Computed values

Within PBEsol, Mg3O6W [P21/c] is found to have a formation energy of -2.59 eV per atom.
Within PBE, C5NbTa2Ti2 [R3m] is found to have a density of states within about 0.4 eV of the Fermi level of 0.301 states/eV per atom.
HgSr [R-3m] was studied in PBEsol+D3(BJ), where its density of states within about 0.4 eV of the Fermi level equals 0.621 states/eV per atom.
Within r2SCAN, the point defect Te_Sb (next to 3 Al and 1 In) in AlIn4P3Sb2 [Cm] (1 in 6) is found to have a substitution energy of 0.31 eV.
Within PBE+D3, a free-standing 2D crystal of AuCuF2O4 [C2] (2 layers) is found to have an electron affinity of 5.97 eV.
Within PBE, the (11-20) surface of Al2PSb [R3m] (6.2 Å film) is found to have a mean distance to the nearest neighbour of 2.442 Å, a distance between the film's outermost nuclei of 4.968 Å and a shortest distance between two atoms of 2.336 Å.
Within PBE+D3(BJ), S2W [P63/mmc] is found to have a formation energy of -0.96 eV per atom. In the lab, S2W (P63/mmc) shows a formation enthalpy of -259.4 kJ/mol (C7, 298.15 K).
The (010) surface of PdNiSi2 [Pmc21] (11.9 Å film) was studied in PBE, where its theoretical band gap equals 0.00 eV.
Within PBE0@PBE, the (101) surface plane of ordered Hf0.2Zr0.8O2 [I4/m] (8.5 Å film) is found to have an ionization potential of 7.92 eV.
B substituting for Si (site 2 of 2) in Ge3Si3N8 [C2] (1 in 6) was studied in PBE, where its lattice constant a equals 9.348 Å, its lattice constant b equals 6.610 Å, its lattice constant c equals 6.579 Å, its mean distance from the doped site to its 4 nearest neighbours equals 1.625 Å and its change in volume per atom equals -2.441 %.
Within MACE-MPA-0 (machine-learned potential), the point defect Ta_W in Se4SnW [P-6m2] (1 in 4) (remark: doubtful: it includes the strain energy of another functional's geometry) is found to have a substitution energy of -0.97 eV.
Within HSE06, a sheet of BiSbSTe2 (remark: doubtful) is found to have an electron affinity of 4.19 eV.